{"compound": "Hf₂SrBaO₆", "space_group": "Fm3̄m", "method": "SevenNet-0 (machine-learned potential)", "min. optical phonon freq. at Γ (imag. as negative) [1/cm]": -104.6}
{"compound": "ZrSiGe2", "space_group": "P3m1", "method": "PBEsol", "near-Fermi-level density of states (DOS, window half-width ≈ 0.2 eV) [states/eV per atom]": 0.727}
{"compound": "Lu4Fe3C6", "space_group": "R-3m", "method": "PBE", "maximum local spin moment [μ_B]": 2.960}
{"compound": "Mg6S3SeTe2", "space_group": "Pmm2", "method": "LDA", "cell volume per atom [Å3/atom]": 26.2}
{"compound": "MgBrI", "space_group": "P3m1", "system": "-0.8% uniaxial strain along [11-20]", "method": "HSE06@PBE", "computed energy band gap [eV]": 4.15}
{"compound": "L12 Pd₃Sc", "method": "PBE", "near-Fermi-level density of states (DOS, window half-width ≈ 0.2 eV) [states/eV per atom]": 0.640, "average electron speed at the Fermi level [10⁵ m/s]": 3.740, "Voigt–Reuss–Hill shear modulus [GPa]": 61.54, "Hill Young's modulus EH [GPa]": 161.7, "elastic modulus C11 [GPa]": 197.3, "elastic modulus C12 [GPa]": 118.7}
{"compound": "AlRh₂Ir", "space_group": "P4/mmm", "system": "at the lattice parameters of IrCo₂Al", "method": "PBEsol", "ρλ product along [001] [10⁻¹⁶ Ω m²]": 5.600}
{"compound": "InGaScAlS6", "space_group": "R3", "method": "PBE", "remark": "doubtful: it includes the strain energy of another functional's geometry", "ΔEf [eV per atom]": -0.96}
{"compound": "ScKO₂", "space_group": "R3̄m", "method": "LDA", "cell volume per atom [Å3/atom]": 13.0}
{"compound": "Co3ISn2N", "space_group": "R3m", "method": "PBEsol", "magnetic moment [Bohr magnetons per atom]": 0.14}
{"compound": "Cs2Pt3S2Se2", "space_group": "Fmm2", "system": "+3% uniaxial strain along [100], other dimensions held", "method": "SevenNet-l3i5 (machine-learned potential)", "remark": "without LO-TO splitting", "highest Γ-point phonon frequency [1/cm]": 301}
{"compound": "InGa3TeSe3", "space_group": "P3m1", "system": "-1.6% biaxial strain in the (0001) plane", "method": "PBE0@PBE", "computed energy band gap [eV]": 2.03}
{"compound": "double perovskite TaLa₂LiO₆", "system": "(001) biaxial strain, ε = +2%", "method": "PBE", "hole effective mass (harmonic mean over directions) [m_0]": 1.991}
{"compound": "FeLiCs₄Br₈", "space_group": "P4/mmm", "system": "(001) biaxial strain, ε = +4.5%", "method": "PBE", "maximum local spin moment [μ_B]": 2.654}
{"compound": "Cd₃SeTe₂", "space_group": "C2", "system": "(001) biaxial strain, ε = +3%", "method": "PET-OMAD-S (machine-learned potential)", "cell volume per atom [Å3/atom]": 29.2}
{"compound": "AlSc₂N₃", "space_group": "Immm", "method": "PBEsol", "cell volume per atom [Å3/atom]": 10.3}
{"compound": "GdScO3", "space_group": "P3m1", "method": "MACE-MPA-0 (machine-learned potential)", "ΔEf [eV per atom]": -3.55}
{"compound": "InI", "system": "2D slab", "method": "LDA", "computed energy band gap [eV]": 2.02}
{"compound": "AlGa₅As₆", "space_group": "P3m1", "system": "(0001) biaxial strain, ε = +1.2%", "method": "PET-OMAD-S (machine-learned potential)", "E(ε) − E(0) [meV per atom]": 2.907, "⟨σ∥⟩ (tension positive) [GPa]": 1.673}
{"compound": "trigonal Ge₂Sb₂Te₅", "system": "pressurized to 1.5 GPa", "method": "rev-vdW-DF2", "a-axis length [Å]": 4.238, "lattice parameter c [Å]": 16.84, "ρ [g/cm^3]": 6.511, "average nearest-neighbor distance ⟨dNN⟩ [Å]": 2.978, "shortest Te–neighbor distance in the first coordination shell [Å]": 2.957, "longest Te–X distance (X = first-shell neighbor) [Å]": 3.168, "experimental value": "Ge2Sb2Te5 (hexagonal, P-3m1) at ambient pressure: a = 4.225, c = 17.239 Å; Ge2Sb2Te5 (trigonal, P-3m1) at ambient pressure: density 6.35 g/cm³ (single crystal, X-ray density)"}
{"compound": "LuYLa₂O₆", "space_group": "P3m1", "system": "uniaxial strain ε = -0.5% along [0001]", "method": "MACE-MPA-0 (machine-learned potential)", "E(ε) − E(0) [meV per atom]": 0.122, "tension-positive uniaxial stress [GPa]": -0.520}
{"compound": "Cr₄NbTa", "space_group": "F4̄3m", "system": "(001) biaxial strain, ε = +1%", "method": "SevenNet-l3i5 (machine-learned potential)", "E(ε) − E(0) [meV per atom]": 1.882, "⟨σ∥⟩ (tension positive) [GPa]": 2.142}
{"compound": "NiCo₂Mn", "space_group": "P4/mmm", "method": "MACE-MPA-0 (machine-learned potential)", "bulk modulus B0 [GPa]": 171}
{"compound": "Cd₂GeSiO₆", "space_group": "R3", "method": "SevenNet-0 (machine-learned potential)", "Voigt–Reuss–Hill shear modulus [GPa]": 46.88, "Hill Young's modulus EH [GPa]": 127.5, "elastic modulus C11 [GPa]": 286.2, "elastic modulus C12 [GPa]": 136.9, "elastic modulus C13 [GPa]": 85.42, "elastic modulus C33 [GPa]": 210.5}